First-principles data

When InHfF5 [No. 14] is calculated with HSE, the calculated energy band gap is 4.10 eV. When AlNbO4 [No. 30] is calculated with HSE, the calculated energy band gap is 4.65 eV.